Calculated properties

CaEu2Zn2Ga [I4mm] / GGA-PBEsol / alloy formation enthalpy from the P4/mmm parent compounds Ca3Zn2Ga and Eu3Zn2Ga: -5.159 meV/atom / Poisson's ratio from the Hill-averaged bulk and shear moduli: 0.239 / longitudinal wave speed cL in a polycrystal: 3.481 km s⁻¹ / shear sound speed (polycrystalline): 2.039 km s⁻¹ / θD from elastic constants: 233.2 K